Computed values

## Y3PbC (Pm-3m, cubic)
PBE results
N(E) within ~0.2 eV of E_F: 0.472 states/eV per atom
direction-averaged ω_p: 3.145 eV
(ρλ)_avg over directions: 21.86 10⁻¹⁶ Ω m²

## PtAg3 (Pm-3m, cubic)
PBE results
N(E) within ~0.2 eV of E_F: 0.321 states/eV per atom
average Fermi velocity: 8.844 10⁵ m/s

## theta-TaN
LDA (VWN)+SOC results
N(E) within ~0.2 eV of E_F: 0.027 states/eV per atom

## BiSbSe3 (R3m, rhombohedral)
PBEsol results
N(E) within ~0.2 eV of E_F: 0.192 states/eV per atom

## C15 HfCo2 (Fd-3m)
PBE results
N(E) within ~0.2 eV of E_F: 1.278 states/eV per atom
spin polarization P close to the Fermi level: -43.18 %
largest local spin magnetic moment μ_spin: 0.751 μB

## ordered Zr0.25Ti0.75N (Pm-3m, cubic)
r2SCAN results
N(E) within ~0.2 eV of E_F: 0.407 states/eV per atom

## Li4CaHgSn2 (R-3m, rhombohedral)
r2SCAN+D3(BJ) results
N(E) within ~0.2 eV of E_F: 0.315 states/eV per atom

## ordered Sn0.5Si1.5GeC (Amm2, orthorhombic)
MS2 results
N(E) within ~0.2 eV of E_F: 0.198 states/eV per atom

## K2OsCl4Br2 (Imm2, orthorhombic), at a pressure of 2 GPa
PBE results
N(E) within ~0.2 eV of E_F: 0.483 states/eV per atom
spin polarization P close to the Fermi level: -96.41 %
largest local spin magnetic moment μ_spin: 1.277 μB

## WMo2C3 (P-6m2, hexagonal), -1% uniaxial deformation along [1-100]
PBEsol results
N(E) within ~0.2 eV of E_F: 0.195 states/eV per atom
energy difference ΔE with respect to the unstrained lattice: 2.122 meV per atom
uniaxial normal stress (compression negative): -6.082 GPa

## CuGe2TiO5 (P3m1, trigonal), in the CuGe2SnO5 lattice
rev-vdW-DF2 results
N(E) within ~0.2 eV of E_F: 0.397 states/eV per atom

## Ru3Ir2Co (C2/m, monoclinic), (100) plane strained biaxially by +0.5%
PBEsol results
N(E) within ~0.2 eV of E_F: 1.054 states/eV per atom
spin polarization P close to the Fermi level: -0.88 %
largest local spin magnetic moment μ_spin: 0.637 μB
energy difference ΔE with respect to the unstrained lattice: 1.386 meV per atom
average in-plane stress (σ_xx + σ_yy)/2 (tensile > 0): 3.472 GPa